Computed values

1. GaS, 2D sheet: PBE+D3(BJ) ionization energy 6.32 eV
2. ordered In0.5Ga0.5S, 2D sheet, 180°-twisted bilayer with S in the hollow position: HSE06@PBE (remark: doubtful) ionization energy 6.83 eV
3. WSe2, 2D sheet, bilayer, parallel stacking, Se over W: r²SCAN (remark: doubtful) ionization energy 5.23 eV
4. MoSe2, sheet, two layers, turned 180°, Se over Mo: PBE+SOC ionization energy 5.03 eV
5. WS2, sheet, two layers, turned 180°, S over S: optB88-vdW ionization energy 5.76 eV
6. PtSSe, sheet, two layers, parallel, Se over Se: r2SCAN+rVV10 (remark: doubtful) ionization energy 6.26 eV
7. InSe, sheet: r²SCAN ionization energy 6.30 eV
8. MgI2, 2D sheet: r2SCAN+D3(BJ) ionization energy 6.68 eV
9. WSSe, 2D sheet, 180°-twisted bilayer with Se in the hollow position: DFT-LDA (remark: doubtful) ionization energy 5.92 eV
10. CdBr2, sheet, two layers, parallel, Br over Br: rev-vdW-DF2 ionization energy 7.35 eV
11. GaTe, sheet, two layers, turned 180°, Te over Ga: PBE+D3(BJ) ionization energy 4.88 eV
12. Bi2S3, 2D sheet, bilayer, parallel stacking, S over Bi: rev-vdW-DF2 ionization energy 6.35 eV
13. PbI2, 2D sheet, parallel-stacked bilayer, I on top of I: HSE03 ionization energy 6.63 eV
14. WSeTe, 2D sheet, bilayer, one layer rotated by 180°, Te directly above W: rev-vdW-DF2 (remark: doubtful) ionization energy 5.53 eV
15. SnSSe, 2D sheet, bilayer, one layer rotated by 180°, S directly above Se: r2SCAN+D3(BJ) (remark: doubtful) ionization energy 6.04 eV
16. BiSbTe3, 2D sheet, bilayer, 180° twist, Te on top of Te: r²SCAN (remark: doubtful) ionization energy 5.11 eV
17. InS, sheet, two layers, parallel, S over In: revPBE+D3(BJ) ionization energy 6.01 eV
18. ordered In0.5Ga0.5S0.5Se0.5, 2D sheet, bilayer, parallel stacking, Se over S: r²SCAN (remark: doubtful) ionization energy 6.54 eV
19. WSTe, 2D sheet, bilayer, one layer rotated by 180°, S directly above Te: PBE+D3(BJ) (remark: doubtful) ionization energy 3.11 eV
20. CdI2, 2D sheet, parallel-stacked bilayer, I on top of I: HSE06@PBE ionization energy 6.83 eV
21. MoSTe, sheet, two layers, turned 180°, Te over S: DFT-LDA (remark: doubtful) ionization energy 6.07 eV
22. ZrS2, 2D sheet, 180°-twisted bilayer with S directly above non-interfacial S: PBE+rVV10L ionization energy 6.35 eV
23. BiSbSeTe2, 2D sheet, bilayer, parallel stacking, Te over Se: r2SCAN+rVV10 (remark: doubtful) ionization energy 4.98 eV
24. PtSe2, 2D sheet, bilayer, parallel stacking, Se over Pt: DFT-LDA ionization energy 5.33 eV